Within DFT (PBE), the (010) surface of NiPdSi2 in P21/m, no. 11 (5.1 Å film) (remark: doubtful) is found to have a density of states within about 0.2 eV of the Fermi level of 0.395 states/eV per atom.